Formula & Space group & Case & Functional & Remark & Result & experiment \\
\hline
Zr$_{10}$Ga$_2$Cd$_3$In & Fmm2, #42 & - & r²SCAN & - & average distance from In to its 10 nearest neighbors 3.078 angstrom & - \\
rock-salt NbC & Fm-3m & - & r²SCAN & - & lattice constant a 4.482 angstrom; crystallographic density D$_x$ 7.742 g/cm^3; mean NN distance 2.241 angstrom; average distance from Nb to its 6 nearest neighbors 2.241 angstrom & a = 4.47 Å (fcc, 298 K), density 7.798 g/cm³ (B1, X-ray density) \\
Hf$_3$TaNb$_3$C$_7$ & Cm, #8 & neutral Nb vacancy (V$_\text{Nb}$) (site 3 of 3), 42-atom supercell, elemental reference states & DFT-LDA & doubtful: it includes the strain energy of another functional's geometry & ΔE$_f$ 8.0 eV & - \\
Mg$_2$SnGeN$_4$ & Pc, #7 & - & HSEsol & - & computed largest E$_g$ near the Fermi energy 3.005 eV; computed HOMO-LUMO gap 3.005 eV & - \\
CaLaCuGa & F$\bar{4}$3m, #216 & (110) slab, thickness t = 5.1 Å & HSE & - & average DOS within approximately ±0.2 eV of the Fermi level 0.713 states/eV per atom & - \\
CuCoSi & P$\bar{6}$2m, #189 & - & r²SCAN & - & average DOS within approximately ±0.4 eV of the Fermi level 0.370 states/eV per atom & - \\
Sr$_2$Ta$_2$O$_7$ & C2/m, #12 & (110) slab, thickness t = 11.2 Å & HSE & - & electron affinity (EA) 1.6 eV & - \\
PtPd$_2$Ni$_5$ & Pmm2, #25 & neutral Pd-on-Ni antisite (Pd$_\text{Ni}$) (site 5 of 5), simulation box of 32 atoms & PBEsol+DMFT & - & long-time d-shell moment in the paramagnet (maximum over sites) 0.543 μ_B; highest instantaneous on-site magnetic moment of the d electrons 1.060 μ_B & - \\
YAlCO & P63mc & (11-20) surface, 5.1 Å film & r²SCAN+D3(BJ) & - & surface energy σ 2.1 J m⁻² & - \\
Cu$_2$CrS$_4$ & P$\bar{4}$2m, #111 & - & r²SCAN+rVV10 & - & cell volume per atom 20 Å³ per atom & - \\
Cs$_2$PdBi$_2$ & C2/c, #15 & K-on-Cs substitution (K$_\text{Cs}$) (18-fold site), sublattice concentration 1/12 & r²SCAN & - & lattice constant a 7.666 angstrom; b 15.48 angstrom; cell parameter along the c axis 6.980 angstrom; average distance from the dopant site to its 18 nearest neighbors 4.409 angstrom; change in average atomic volume -0.847 % & - \\
La2Fe2CoPtB4 & C222 & - & BEEF-vdW & - & mixing energy relative to LaFeCoB$_2$ and LaFePtB$_2$ in the I$\bar{4}$m2 structure -5.965 meV atom⁻¹ & - \\
BaGa5 & - & (10-10) film, about 8 Å thick & HSE & - & computed energy gap 0.0 eV & - \\
NbTi$_2$Se$_6$ & C2/m, #12 & - & r²SCAN+rVV10 & - & crystallographic density D$_x$ 5.400 g/cm^3; mean NN distance 2.557 angstrom; lattice constant a 16.25 angstrom; b 3.519 angstrom; cell parameter along the c axis 7.512 angstrom; interaxial angle β in the conventional cell 108.5 ° & - \\
CoAg$_3$Cu$_2$ & P3m1, #156 & (11$\bar{2}$0) slab, thickness t = 5.4 Å & BEEF-vdW & - & average DOS within approximately ±0.2 eV of the Fermi level 0.524 states/eV per atom; max. atomic spin moment m$_s$ 1.842 μ_B & - \\
Mg$_2$Pd$_2$Ag$_3$Au$_9$ & C2, #5 & - & PET-OMat-S (machine-learned potential) & - & bulk modulus B 115 GPa & - \\